{"compound": "strontium indium aluminum telluride (SrInAlTe4)", "space_group": "#125", "system": "(100) surface, 4.1 Å thin film", "method": "HSE06", "surface energy [J/m²]": 0.2}
{"compound": "SrZnIn2Sn", "space_group": "I4mm", "system": "(100) surface, 7.1 Å film", "method": "r2SCAN+D3(BJ)", "surface energy [J/m²]": 0.7}
{"compound": "calcium zinc oxysulfide (CaZnOS)", "space_group": "#186", "system": "(11-20) surface, 5.6 Å thin film", "method": "r2SCAN", "surface energy [J/m²]": 0.9}
{"compound": "scandium bismuth selenide (Sc6BiSe3)", "space_group": "#11", "system": "(010) surface, 7.7 Å thin film", "method": "HSE06", "remark": "doubtful: it includes the strain energy of another functional's geometry", "surface energy [J/m²]": 1.0}
{"compound": "Co2PtNi2 intermetallic", "space_group": "#12", "system": "(001) surface, 12.1 Å thin film", "method": "EAM (force field)", "surface energy [J/m²]": 2.5}
{"compound": "ScRhPtSn", "space_group": "I-4m2", "system": "(100) surface, 6.3 Å film", "method": "PET-MAD-S 1.6 (machine-learned potential)", "surface energy [J/m²]": 1.4}
{"compound": "Y2Ag2Sn intermetallic", "space_group": "#127", "system": "(100) surface, 7.6 Å thin film", "method": "PET-OMat-S (machine-learned potential)", "surface energy [J/m²]": 0.8}
{"compound": "calcium gold antimonide (CaAuSb)", "space_group": "#186", "system": "(10-10) surface, 8.1 Å thin film", "method": "PBEsol", "surface energy [J/m²]": 1.0}
{"compound": "Ca3MgAg2 intermetallic", "space_group": "#123", "system": "(110) surface, 10.3 Å thin film", "method": "PBEsol", "surface energy [J/m²]": 0.6}
{"compound": "Ir3Cu2 intermetallic", "space_group": "#166", "system": "(10-11) surface, 9.2 Å thin film", "method": "CHGNet 0.3.0 (machine-learned potential)", "surface energy [J/m²]": 1.7}
{"compound": "yttrium zinc nitride (Y3ZnN)", "space_group": "#63", "system": "(100) surface, 7.0 Å thin film", "method": "BEEF-vdW", "remark": "doubtful: it includes the strain energy of another functional's geometry", "surface energy [J/m²]": 1.2}
{"compound": "CoCuAl2", "space_group": "Fm-3m", "system": "(110) surface, 8.2 Å film", "method": "r2SCAN+rVV10", "surface energy [J/m²]": 1.8}
{"compound": "scheelite cerium orthoniobate(001) surface", "system": "5.6 Å thin film", "method": "PBEsol", "surface energy [J/m²]": 0.7}
{"compound": "MoPt3Cu2 intermetallic", "space_group": "#123", "system": "(101) surface, 10.7 Å thin film", "method": "HSE06", "remark": "doubtful: it includes the strain energy of another functional's geometry", "surface energy [J/m²]": 2.1}
{"compound": "Zr2Si", "space_group": "I4/mmm", "system": "(100) surface, 3.9 Å film", "method": "HSE06", "remark": "doubtful: it includes the strain energy of another functional's geometry", "surface energy [J/m²]": 1.9}
{"compound": "SrCaPtAl intermetallic", "space_group": "#160", "system": "(11-20) surface, 6.5 Å thin film", "method": "r2SCAN", "surface energy [J/m²]": 0.8}
{"compound": "magnesium germanide (Mg3Ge2)", "space_group": "#96", "system": "(100) surface, 10.6 Å thin film", "method": "MACE-MPA-0 (machine-learned potential)", "surface energy [J/m²]": 0.6}
{"compound": "calcium zinc platinum germanide (CaZnPtGe2)", "space_group": "#119", "system": "(100) surface, 8.3 Å thin film", "method": "HSE06", "remark": "doubtful: it includes the strain energy of another functional's geometry", "surface energy [J/m²]": 0.9}
{"compound": "V2GeO6(100) surface", "space_group": "#12", "system": "6.9 Å thin film", "method": "r2SCAN", "surface energy [J/m²]": 0.7}
{"compound": "MgHf2S4", "space_group": "C2/m", "system": "(110) surface, 10.2 Å film", "method": "BLYP", "remark": "doubtful: it includes the strain energy of another functional's geometry", "surface energy [J/m²]": 0.5}
{"compound": "FeRh2Co intermetallic", "space_group": "#119", "system": "(100) surface, 5.5 Å thin film", "method": "BLYP", "remark": "doubtful: it includes the strain energy of another functional's geometry", "surface energy [J/m²]": 1.7}
{"compound": "IrNi5Zn4", "space_group": "P4/mmm", "system": "(101) surface, 10.4 Å film", "method": "vdW-DF2", "remark": "doubtful: it includes the strain energy of another functional's geometry", "surface energy [J/m²]": 1.1}
{"compound": "Cd3Zn3S4Se2(100) surface", "space_group": "#5", "system": "6.0 Å thin film", "method": "PBEsol", "surface energy [J/m²]": 0.4}
{"compound": "strontium magnesium gallium germanide (SrMgGaGe2)", "space_group": "#119", "system": "(100) surface, 8.6 Å thin film", "method": "HSE06", "remark": "doubtful: it includes the strain energy of another functional's geometry", "surface energy [J/m²]": 0.8}
{"compound": "barium cobalt germanide (BaCo2Ge2)", "space_group": "#139", "system": "(100) surface, 4.0 Å thin film", "method": "r2SCAN", "remark": "doubtful: it includes the strain energy of another functional's geometry", "surface energy [J/m²]": 1.2}
{"compound": "CaLaCuGa", "space_group": "F-43m", "system": "(110) surface, 12.8 Å film", "method": "LDA", "remark": "doubtful: it includes the strain energy of another functional's geometry", "surface energy [J/m²]": 0.9}
{"compound": "strontium chromium nickel phosphide (SrCrNiP2)", "space_group": "#119", "system": "(100) surface, 15.2 Å thin film", "method": "MACE-MPA-0 (machine-learned potential)", "surface energy [J/m²]": 1.3}
{"compound": "La5NS4(100) surface", "space_group": "#166", "system": "13.6 Å thin film", "method": "BLYP", "remark": "doubtful: it includes the strain energy of another functional's geometry", "surface energy [J/m²]": 1.0}
{"compound": "europium iron phosphide (EuFe2P2)", "space_group": "#139", "system": "(101) surface, 3.5 Å thin film", "method": "CHGNet 0.3.0 (machine-learned potential)", "surface energy [J/m²]": 0.9}
{"compound": "In2Ga2N3As", "space_group": "Cm", "system": "(010) surface, 8.5 Å film", "method": "HSE06", "remark": "doubtful: it includes the strain energy of another functional's geometry", "surface energy [J/m²]": 0.5}
{"compound": "RbNa2Bi intermetallic", "space_group": "#225", "system": "(110) surface, 11.3 Å thin film", "method": "HISS", "remark": "doubtful: it includes the strain energy of another functional's geometry", "surface energy [J/m²]": 0.2}
{"compound": "SrZnOTe", "space_group": "P63mc", "system": "(11-20) surface, 8.3 Å film", "method": "N12", "remark": "doubtful: it includes the strain energy of another functional's geometry", "surface energy [J/m²]": 0.4}